DFT results

Crystal	Symmetry	observed	Functional	Result
(001)-oriented Cu4MnTe4 surface	C2/m, No. 12	-	DFT-r2SCAN	surface energy 0.1 J/m^2
BaY2S4	Pnma, No. 62	-	DFT-r2SCAN	largest principal value of the lattice thermal conductivity tensor at 300 K calculated with the r²SCAN functional 4.77 W m-1 K-1
Co3Sn4	C2/m, No. 12	-	DFT-r2SCAN	Ep,mid/Ep,max of the three principal plasma energies 0.68; solar absorptivity of a planar surface 45 %; luminous transmittance in daylight (200 nm film) 0.00 %; plasmonic figure of merit −ε′/ε″ at 555 nm 0.00; power reflection coefficient at 555 nm 49 %; difference in %R between polarizations (λ = 555 nm) 6 points
ZnAs2	I4122	ZnAs2 (P21/c): formation enthalpy -7.6 kcal/mol (298 K)	r²SCAN+rVV10	E_form -0.1 eV atom⁻¹
β-HgS	F-43m	-	B3LYP	total magnetic moment per atom 0.0 Bohr magnetons per atom
Ru6Al5As	Immm	-	DFT-r2SCAN	D_calc 8.51 g cm⁻³; energy above the convex hull of competing phases -5 meV atom⁻¹; cohesive energy Ec 5.54 eV atom⁻¹; Fermi-level density of states 0.60 per eV per atom
BaZnO2	P3121, No. 152	-	DFT-r2SCAN	electronic contribution to the dielectric constant 3.88
Ag6HgBr8	Fm-3m, No. 225	-	DFT-r2SCAN	rigidity modulus 10 GPa; modulus of elasticity 27 GPa